DFT results

formula & symmetry & system & method & E$_{surf}$ [J/m^2] \\
\hline
Ga4AlAs5 & I-4 & (100) surface, 4.5 Å film & PET-MAD-S 1.6+D3(BJ) (machine-learned potential) & 1.21 \\